{"formula": "Pd3PtTe4", "sg": "No. 164", "case": "(10-10)-oriented surface, 7.2 Å thick film", "xc": "DFT-PBEsol", "mean nearest-neighbor separation [Å]": 2.708, "slab thickness d between the centres of the outermost atoms [Å]": 5.758, "minimum distance between any two atoms [Å]": 2.687}
{"formula": "BAs", "case": "(110) film, about 14 Å thick, with N for the outermost As", "xc": "DFT-PBEsol", "mean nearest-neighbor separation [Å]": 1.889, "thickness t measured between outermost atomic centres [Å]": 10.64, "nearest-neighbour separation between a substitutional atom and the host film [Å]": 1.514}
{"formula": "Cd3SeTe2", "sg": "No. 119", "case": "(100)-oriented surface, 6.8 Å thick film", "xc": "DFT-PBEsol", "mean nearest-neighbor separation [Å]": 2.683, "slab thickness d between the centres of the outermost atoms [Å]": 5.004, "minimum distance between any two atoms [Å]": 2.596}
{"formula": "Ti2CN", "sg": "R-3m", "case": "(11-20) surface, 9.1 Å film", "xc": "DFT-PBE", "mean nearest-neighbor separation [Å]": 2.062, "slab thickness d between the centres of the outermost atoms [Å]": 7.645, "minimum distance between any two atoms [Å]": 2.001}
{"formula": "HfTaSn2S8", "sg": "No. 10", "case": "ultrathin sheet, 2L", "xc": "PBE+D3(BJ)", "mean nearest-neighbor separation [Å]": 2.508, "thickness t measured between outermost atomic centres [Å]": 8.936, "average layer spacing d_avg [Å]": 5.781}
{"formula": "MgZn3O4", "sg": "No. 166", "case": "(11-20)-oriented surface, 4.6 Å thick film", "xc": "DFT-PBE", "mean nearest-neighbor separation [Å]": 2.027, "slab thickness d between the centres of the outermost atoms [Å]": 2.942, "minimum distance between any two atoms [Å]": 2.001}
{"formula": "Ag3Zn", "sg": "No. 221", "case": "(111)-oriented surface, 4.6 Å thick film", "xc": "DFT-PBEsol", "mean nearest-neighbor separation [Å]": 2.779, "slab thickness d between the centres of the outermost atoms [Å]": 2.358, "minimum distance between any two atoms [Å]": 2.779}
{"formula": "HfVO4", "case": "(010) thin film, ~13 Å thick ({110} of the parent tetragonal lattice), outermost O replaced by S", "xc": "DFT-PBEsol", "mean nearest-neighbor separation [Å]": 1.980, "thickness t measured between outermost atomic centres [Å]": 13.65, "nearest-neighbour separation between a substitutional atom and the host film [Å]": 2.268}